In2Pt9Zn [P4/mmm] was studied in DFT-r2SCAN, where its average DOS within approximately ±0.4 eV of the Fermi level equals 0.675 states/eV per atom.